Calculated properties

| Formula | Symmetry | System | Method | Remark | ΔHf [eV per atom] | experiment |
|---|---|---|---|---|---|---|
| PtCo3V2Si2 | Pm | - | PET-OMat-S (machine-learned potential) | - | -0.3 | - |
| NaYS2 | R-3m | - | DFT-r2SCAN | - | -2.2 | - |
| KCuH3 | Pm-3m | - | DFT-PBEsol | - | 0.0 | - |
| Sb2Br2ClI3 | - | sheet | DFT-PBE | - | -0.7 | - |
| Cd2ZrSiO6 | Fm-3m | - | DFT-PBEsol | - | -2.1 | - |
| Co5Pd | R32 | - | BLYP | doubtful: it includes the strain energy of another functional's geometry | 0.1 | - |
| InAgO | Cmme | - | DFT-PBEsol | doubtful: it includes the strain energy of another functional's geometry | -0.3 | - |
| CaGe4S5 | I4/mmm | - | PET-OMat-S (machine-learned potential) | - | -0.6 | - |
| nickel monosilicide | Fm-3m | - | DFT-PBEsol | - | 0.0 | NiSi (Pnma): formation enthalpy -89.6 kJ/mol (298 K) |
| rock-salt vanadium carbide | - | - | DFT (LDA) | - | -0.5 | formation enthalpy -100.83 kJ/mol (298 K) |
| CoNb2O6 | P42/mnm | - | DFT-PBEsol | - | -2.3 | - |
| Y2Sc2InN5 | P1 | P1 ordered phase, 53% dissimilar pairs | DFT-PBEsol | - | -1.5 | - |
| PbZnS2 | P-6m2 | - | rev-vdW-DF2 | - | -0.5 | - |
| ScB2N3 | P63/mcm | - | DFT (LDA) | doubtful: it includes the strain energy of another functional's geometry | -1.2 | - |
| Suzuki-type Na6CdCl8 | - | - | PBE+D3 | - | -1.9 | - |
| KLaHfO4 | P4/nmm | - | DFT-PBEsol | - | -3.2 | - |
| Ca2InCoO5 | Cc | - | PBE+U | - | -2.4 | - |
| CuAl2-type CuIn2 | I4/mcm | - | DFT-PBEsol | doubtful: it includes the strain energy of another functional's geometry | 0.0 | - |
| LaBiAl2O6 | P4/mmm | - | MACE-MPA-0 (machine-learned potential) | - | -2.8 | - |
| SnSi2CGe2 | P3m1 | - | PET-MAD-S 1.6 (machine-learned potential) | doubtful: it includes the strain energy of another functional's geometry | 0.4 | - |
| Mg10AlAs | Amm2 | - | DFT-PBEsol | - | 0.0 | - |
| Ta3SnS6 | P63/mcm | - | DFT (LDA) | - | -1.2 | - |
| CoPtCu2 | Pmmm | - | DFT-r2SCAN | doubtful: it includes the strain energy of another functional's geometry | 0.0 | - |
| InAlPSb | Pmm2 | - | DFT-r2SCAN | - | -0.3 | - |
| TaSiC2 | R3m | - | MACE-MPA-0 (machine-learned potential) | - | 0.0 | - |
| cubic lead titanate | - | initial space group: Pm-3m | TPSS | - | -2.4 | PbTiO3 (P4mm): formation enthalpy -1195 kJ/mol (298 K) |
| BaLiTeF | P4/nmm | - | DFT-PBEsol | - | -2.4 | - |
| HfSn3O8 | Pmmm | - | DFT (LDA) | doubtful: it includes the strain energy of another functional's geometry | -2.4 | - |
| Cs3RbClI3 | R-3m | - | DFT-PBEsol | - | -1.7 | - |
| GaVCGe | P3m1 | - | DFT-PBEsol | doubtful: it includes the strain energy of another functional's geometry | 0.3 | - |
| KInClBr | Amm2 | - | PET-OMAD-S (machine-learned potential) | doubtful: it includes the strain energy of another functional's geometry | -1.3 | - |
| PbSrZr2O6 | Pmm2 | - | DFT-PBE | doubtful | -2.9 | - |